According to r2SCAN+rVV10, CaAl2Te4 (space group P4/nbm) (at 300 K) has a frequency at 50% cumulative lattice thermal conductivity of 39 1/cm and a frequency at 90% cumulative lattice thermal conductivity of 302 1/cm. At the r2SCAN level, LiMgAlH₆ (space group P321, No. 150) (300 K) shows a frequency at 50% cumulative lattice thermal conductivity of 92 1/cm and a frequency at 90% cumulative lattice thermal conductivity of 163 1/cm. At the r2SCAN level, Ba₂IrTaO₆ (space group Fm3̄m, No. 225) (600 K) shows a frequency at 50% cumulative lattice thermal conductivity of 85 1/cm and a frequency at 90% cumulative lattice thermal conductivity of 309 1/cm. According to r2SCAN, monoclinic Li₂TiO₃ (300 K) has a frequency at 50% cumulative lattice thermal conductivity of 107 1/cm and a frequency at 90% cumulative lattice thermal conductivity of 260 1/cm. According to r2SCAN, Na₂BeB₂O₅ (space group C2/c, No. 15) (600 K) has a frequency at 50% cumulative lattice thermal conductivity of 98 1/cm and a frequency at 90% cumulative lattice thermal conductivity of 668 1/cm. At the r2SCAN+rVV10 level, CsPt₂Se₃ (space group R3̄m, No. 166) (300 K) shows a frequency at 50% cumulative lattice thermal conductivity of 35 1/cm and a frequency at 90% cumulative lattice thermal conductivity of 141 1/cm. According to r2SCAN, SrZnAsO (space group P-3m1) (at 300 K) has a frequency at 50% cumulative lattice thermal conductivity of 50 1/cm and a frequency at 90% cumulative lattice thermal conductivity of 134 1/cm. At the r2SCAN level, RbGa₃(SeO₃)₂F₆ (space group P6₃mc, No. 186) (300 K) shows a frequency at 50% cumulative lattice thermal conductivity of 59 1/cm and a frequency at 90% cumulative lattice thermal conductivity of 308 1/cm. At the r2SCAN level, Sr2CoScPO3 (space group P4/nmm) (at 300 K) shows a frequency at 50% cumulative lattice thermal conductivity of 115 1/cm and a frequency at 90% cumulative lattice thermal conductivity of 397 1/cm. According to r2SCAN, D022 VPt3 (space group I4/mmm) (at 600 K) has a frequency at 50% cumulative lattice thermal conductivity of 70 1/cm and a frequency at 90% cumulative lattice thermal conductivity of 152 1/cm. At the r2SCAN+rVV10 level, Ba₂Ca₂SbAsO (space group I4mm, No. 107) (300 K) shows a frequency at 50% cumulative lattice thermal conductivity of 38 1/cm and a frequency at 90% cumulative lattice thermal conductivity of 179 1/cm. According to r2SCAN+U, 4H-BaMnO₃ (600 K) has a frequency at 50% cumulative lattice thermal conductivity of 68 1/cm and a frequency at 90% cumulative lattice thermal conductivity of 278 1/cm.